First-principles data

NbNi3P3 (Pbam, orthorhombic) by r2SCAN+rVV10 => density 6.63 g/cm³, energy above competing phases -10 meV/atom, cohesive energy 5.31 eV/atom, states at Fermi level 0.40 per eV per atom
ScGaSiO5 (P4mm, tetragonal) by r2SCAN => volume 11 Å³ per atom